Computed values

1. B2SeS2 (P21/m): r²SCAN+rVV10 formation enthalpy -0.3 eV per atom
2. ScTlO₂ (Pmmn): r2SCAN volume 17 A^3/atom
3. BaTiS₃ (barium titanium sulfide) (Cmc2₁): r2SCAN theoretical density 4.01 g/cm^3, formation energy ΔE_cp relative to the most competing phases 12 meV/atom, E_coh 5.06 eV per atom
4. Be₅Fe₇Si₇ (I4mm): r2SCAN largest atomic magnetic moment 0.18 μB, saturation magnetic polarisation J_s 0.01 T, absolute DOS spin polarization at E_F 76 %, energetic preference for ferromagnetism over the lowest-lying alternative ordering 0.0 meV per magnetic atom
5. CaFe₂O₄ (calcium ferrite) (Cmc2₁): r²SCAN+U theoretical density 3.84 g/cm^3, formation energy ΔE_cp relative to the most competing phases 70 meV/atom; vs measured: CaFe2O4 (Pnma): density = 4.68 g/cm³
6. Pt₃Lu₄Ca₃ (P6₃mc): PBE volume 27 A^3/atom
7. FeMnRbS₃ (C2/c): r²SCAN+rVV10 magnetic moment 0.0 Bohr magnetons per atom
8. TlOs₂O₈P (C2): r2SCAN formation energy ΔE_cp relative to the most competing phases 3 meV/atom
9. As2O3 (Cc): r²SCAN+rVV10 formation enthalpy -1.3 eV per atom; vs measured: As2O3 (phase not stated): formation enthalpy = -154.67 kcal/mol
10. HgTaO3 (P-31m): r2SCAN volume 18 A^3/atom
11. Ta₂ThBaO₈ (I-4): r2SCAN volume 15 A^3/atom
12. RbCuF4 (P-62m): r2SCAN volume 15 A^3/atom